r2SCAN meta-GGA gives Mn2RuN [R3m, rhombohedral] a fractional change in magnetic moment per fractional change in volume of 1.43 and a bulk modulus (K) of 167 GPa.
r2SCAN meta-GGA gives Sc6Sn2B [Fm-3m, cubic] a fractional change in magnetic moment per fractional change in volume of 1.02 and a bulk modulus (K) of 74.1 GPa.
r2SCAN meta-GGA gives TmIr [Pm-3m, cubic] (remark: 4f moments left out) a fractional change in magnetic moment per fractional change in volume of 10.8.
r2SCAN meta-GGA gives Sr2Ni3IrSn4 [P-4m2, tetragonal] a fractional change in magnetic moment per fractional change in volume of 1.88 and a bulk modulus (K) of 87.2 GPa.
r2SCAN meta-GGA gives SrCa6La [C2/m, monoclinic] a fractional change in magnetic moment per fractional change in volume of 0.73 and a bulk modulus (K) of 17.3 GPa.
r2SCAN meta-GGA predicts that CoRh2Pt [P4/mmm] has a fractional change in magnetic moment per fractional change in volume of 0.62 and a bulk modulus (K) of 247 GPa.
r2SCAN meta-GGA predicts that La5Al2Bi [I4/mcm, tetragonal] has a fractional change in magnetic moment per fractional change in volume of 1.74 and a bulk modulus (K) of 42.0 GPa.
r2SCAN meta-GGA predicts that Hf3ZrFe4 [P4/mmm, tetragonal] has a fractional change in magnetic moment per fractional change in volume of 4.88 and a bulk modulus (K) of 145 GPa.
r2SCAN meta-GGA predicts that Y12Co6Pb [Im-3, cubic] has a fractional change in magnetic moment per fractional change in volume of 2.91 and a bulk modulus (K) of 53.4 GPa.
r2SCAN meta-GGA predicts that Zr3Co8Pt [R3m, rhombohedral] has a fractional change in magnetic moment per fractional change in volume of 1.05 and a bulk modulus (K) of 175 GPa.
r2SCAN meta-GGA predicts that Zr6FeCu [I4/mmm, tetragonal] has a fractional change in magnetic moment per fractional change in volume of 1.96 and a bulk modulus (K) of 105 GPa.
r2SCAN meta-GGA predicts that La3PdO6 [R-3, rhombohedral] has a fractional change in magnetic moment per fractional change in volume of 0.05 and a bulk modulus (K) of 132 GPa.
r2SCAN meta-GGA gives Co2Ni13 [P-1] a fractional change in magnetic moment per fractional change in volume of 0.64 and a bulk modulus (K) of 220 GPa.
r2SCAN meta-GGA gives La3Fe4Si4 [I-43m] a fractional change in magnetic moment per fractional change in volume of 1.20 and a bulk modulus (K) of 87.8 GPa.
r2SCAN meta-GGA gives L12 CrNi3 a fractional change in magnetic moment per fractional change in volume of 1.82 and a bulk modulus (K) of 195 GPa.
r2SCAN meta-GGA predicts that V6Ga2P [P-62m, hexagonal] has a fractional change in magnetic moment per fractional change in volume of 8.20 and a bulk modulus (K) of 109 GPa.